hydrogen interstitial near the heterointerface of an amorphous ZrO2 film on amorphous Al2O3 (depth of 1.4 Å in amorphous Al2O3 from interface 2, 1 O neighbor(s) in charge state +1, 1 Zr neighbor(s) in charge state -1) was studied in DFT-HSE06 (remark: one site in one model; includes a wider rearrangement of the stack; its depth differs with its charge; this method missed its lab check), where its thermodynamic transition level ε(+1/-1) relative to the valence band maximum of amorphous ZrO2 equals 4.11 eV, its separation between the amorphous ZrO2 conduction-band edge and the +1/-1 trap level, E_C − E_t equals 0.95 eV, its thermodynamic transition level ε(+1/-1) relative to the valence band maximum of amorphous Al2O3 equals 3.76 eV and its separation between the amorphous Al2O3 conduction-band edge and the +1/-1 trap level, E_C − E_t equals 1.68 eV.